Computed values

Q: What does HSE06 on r2SCAN geometries give for an In atom (with a share of the trapped electrons; neighbours O at 2.09, 2.31, 2.35 and 2.45 Å; nearest metal Ga at 2.82 Å; 1.87 Å from the defect) at an O vacancy (charge 0; the missing O was bonded to 1 In and 2 Ga; nearest metals Ga at 1.7 Å, In at 1.9 Å, Ga at 2.4 Å, In at 3.3 Å and Ga at 3.4 Å) in amorphous InGaZnO4 (cooled at 3 K/ps) (remark: such values missed their lab check, which had only other elements; a learned potential made the glass)?
A: The ¹¹⁵In quadrupolar coupling constant C_Q is -350 MHz and the EFG tensor asymmetry is 0.56.

Q: What does LAK on r2SCAN geometries give for an In atom (bonded to 5 O; to 6 O without the defect; 2.20 Å from the defect) at an O vacancy (charge +2; the missing O was bonded to 1 In, 2 Ga and 1 Zn; nearest metals In at 2.2 Å, Ga at 2.2 Å, Ga at 2.4 Å, Zn at 3.1 Å and Ga at 3.2 Å) in amorphous In-Ga-Zn-O (In:Ga:Zn = 4:2:3) (remark: such values missed their lab check, which had only other elements; a learned potential made the glass; the structure isn't a minimum in HSE06)?
A: The ¹¹⁵In quadrupolar coupling constant C_Q is 232 MHz.

Q: What does HSE06 on r2SCAN geometries give for an In atom (bonded to 6 O; 2.96 Å from the defect) at interstitial H (charge -1; as H on metal; nearest metals Ga at 1.5 Å, In at 3.0 Å, In at 3.0 Å, Ga at 3.1 Å and Ga at 3.2 Å) in amorphous In-Ga oxide (In:Ga = 1:2) (remark: such values missed their lab check, which had only other elements; a learned potential made the glass; usually not the lowest form at this charge)?
A: The ¹¹⁵In quadrupolar coupling constant C_Q is 214 MHz.

Task: estimate the LAK on r2SCAN geometries result for an In atom (bonded to 4 O at 2.04 to 2.19 Å) in amorphous In-Ga-Zn oxide (In:Ga:Zn = 3:1:2) (defect-free, quenched sample 5) (remark: such values missed their lab check, which had only other elements; a learned potential made the glass).
Answer: ¹¹⁵In quadrupolar coupling constant C_Q 290 MHz